When the reaction Ru(tmm)(CO)2* → Ru(tmm)(CO)* + CO* on Ru(0001) (tmm: trimethylenemethane) is calculated with r²SCAN+rVV10//rev-vdW-DF2 (remark: the same calculation in rev-vdW-DF2 missed its lab check; the barrier may be too low, as DFT didn't follow the whole path), the energy barrier for the surface reaction from the adsorbed initial state is 0.44 eV.
When the reaction CCCHCHCHCC* → CHCHCC* + CHCC* on Mo(110) is calculated with RPBE//rev-vdW-DF2, the energy barrier for the surface reaction from the adsorbed initial state is 1.23 eV.